## tetragonal ZrZn<sub>4</sub>P<sub>2</sub>As<sub>2</sub> (#123)
PBEsol results
elastic constant C33: 173.3 GPa
elastic constant C44: 24.62 GPa

## tetragonal HfGeZrTiO<sub>8</sub> (#82)
PBEsol results
elastic constant C33: 333.1 GPa
elastic constant C44: 35.98 GPa
highest zone-centre vibration of the computed cell: 767.1 cm⁻¹
energy of mixing from Hf2ZrTiO8 and Ge2ZrTiO8 in the I-4 structure: -50.78 meV/atom
Poisson's ratio (Hill average): 0.397
longitudinal speed of sound in a polycrystal: 6.463 km/s

## trigonal Sn<sub>2</sub>MgBr<sub>6</sub> (#162)
PBEsol results
elastic constant C33: 43.91 GPa
elastic constant C44: 18.22 GPa
Poisson's ratio (Hill average): 0.352
longitudinal speed of sound in a polycrystal: 3.256 km/s
transverse speed of sound in a polycrystal: 1.556 km/s
elastic Debye temperature: 166.4 K

## rhombohedral LaRbF<sub>4</sub> (#166)
PBEsol+D3(BJ) results
elastic constant C33: 70.35 GPa
elastic constant C44: 23.17 GPa

## trigonal cadmium germanium nitride (#156)
PBEsol results
elastic constant C33: 318.4 GPa
elastic constant C44: 40.98 GPa

## tetragonal Cu<sub>2</sub>NF (#115)
PBEsol results
elastic constant C33: 268.2 GPa
elastic constant C44: 6.71 GPa
Poisson's ratio (Hill average): 0.428

## trigonal magnesium germanium nitride (#156)
r²SCAN+D3(BJ) results
elastic constant C33: 298.5 GPa
elastic constant C44: 60.22 GPa
Poisson's ratio (Hill average): 0.273
longitudinal speed of sound in a polycrystal: 7.605 km/s
transverse speed of sound in a polycrystal: 4.252 km/s
elastic Debye temperature: 619.2 K

## trigonal Si<sub>3</sub>Ge<sub>2</sub>Sn (#156)
PBEsol results
elastic constant C33: 149.7 GPa
elastic constant C44: 39.75 GPa

## rhombohedral SnPbSTe (#160)
PBE results
elastic constant C33: 39.61 GPa
elastic constant C44: 3.26 GPa
Poisson's ratio (Hill average): 0.377

## tetragonal Sn<sub>4</sub>PbSeTe<sub>4</sub> (#139)
PBEsol results
elastic constant C33: 132.3 GPa
elastic constant C44: 14.69 GPa
Poisson's ratio (Hill average): 0.258

## trigonal Ga<sub>3</sub>NPAs (#156)
PBE results
elastic constant C33: 180.9 GPa
elastic constant C44: 42.46 GPa

## tetragonal CuSnPF (#123)
AM05 results
elastic constant C33: 302.6 GPa
elastic constant C44: 20.93 GPa
Poisson's ratio (Hill average): 0.285

## tetragonal ScGe<sub>2</sub>NbO<sub>8</sub> (#119)
PBEsol results
elastic constant C33: 447.4 GPa
elastic constant C44: 84.87 GPa
highest zone-centre vibration of the computed cell: 895.7 cm⁻¹
Poisson's ratio (Hill average): 0.319
longitudinal speed of sound in a polycrystal: 7.932 km/s
transverse speed of sound in a polycrystal: 4.092 km/s

## rhombohedral Al<sub>4</sub>GaP<sub>2</sub>Sb<sub>3</sub> (#160)
PBEsol results
elastic constant C33: 126.1 GPa
elastic constant C44: 29.43 GPa
Poisson's ratio (Hill average): 0.271
Vickers hardness (empirical estimate): 5.147 GPa
longitudinal speed of sound in a polycrystal: 5.238 km/s
transverse speed of sound in a polycrystal: 2.937 km/s

## trigonal Al<sub>3</sub>N<sub>2</sub>P (#156)
AM05 results
elastic constant C33: 305.5 GPa
elastic constant C44: 47.18 GPa
Poisson's ratio (Hill average): 0.296
Vickers hardness (empirical estimate): 8.807 GPa

## trigonal AlCuNCl (#156)
PBE results
elastic constant C33: 201.6 GPa
elastic constant C44: 17.65 GPa
Poisson's ratio (Hill average): 0.336
longitudinal speed of sound in a polycrystal: 6.279 km/s
transverse speed of sound in a polycrystal: 3.119 km/s
elastic Debye temperature: 430.1 K

## Hf2TiC3 (P-3m1)
PBE results
elastic constant C33: 459.9 GPa
elastic constant C44: 183.9 GPa
Poisson's ratio (Hill average): 0.204
longitudinal speed of sound in a polycrystal: 6.778 km/s
transverse speed of sound in a polycrystal: 4.134 km/s
elastic Debye temperature: 597.4 K

## Mo3CrN4 (P-3m1)
PBEsol results
elastic constant C33: 813.2 GPa
elastic constant C44: 238.1 GPa
Poisson's ratio (Hill average): 0.244
longitudinal speed of sound in a polycrystal: 8.872 km/s
transverse speed of sound in a polycrystal: 5.161 km/s
elastic Debye temperature: 808.6 K

## KRb2Au3Sb2 (R-3m)
PBEsol results
elastic constant C33: 44.41 GPa
elastic constant C44: 7.68 GPa
highest zone-centre vibration of the computed cell: 189.5 cm⁻¹
energy of mixing from Rb3Au3Sb2 and K3Au3Sb2 in the R-3m structure: 16.32 meV/atom
Poisson's ratio (Hill average): 0.339
longitudinal speed of sound in a polycrystal: 2.091 km/s

## hexagonal ordered Ta<sub>0.5</sub>Nb<sub>0.5</sub>C (#187)
PBE results
elastic constant C33: 597.1 GPa
elastic constant C44: 83.82 GPa

## tetragonal Sn<sub>2</sub>CuZr (#129)
PBEsol results
elastic constant C33: 147.5 GPa
elastic constant C44: 50.20 GPa
Poisson's ratio (Hill average): 0.296
longitudinal speed of sound in a polycrystal: 4.536 km/s
transverse speed of sound in a polycrystal: 2.443 km/s
elastic Debye temperature: 301.4 K

## WSiC2 (P63mc)
PBEsol results
elastic constant C33: 481.2 GPa
elastic constant C44: 55.26 GPa

## InAlSe3 (R3c)
PBEsol results
elastic constant C33: 110.9 GPa
elastic constant C44: 23.94 GPa
Poisson's ratio (Hill average): 0.322
longitudinal speed of sound in a polycrystal: 4.441 km/s
transverse speed of sound in a polycrystal: 2.275 km/s
elastic Debye temperature: 268.2 K

## tetragonal MoWC (#119)
PBE results
elastic constant C33: 483.6 GPa
elastic constant C44: 152.6 GPa
Poisson's ratio (Hill average): 0.248
longitudinal speed of sound in a polycrystal: 6.415 km/s
transverse speed of sound in a polycrystal: 3.712 km/s
elastic Debye temperature: 529.2 K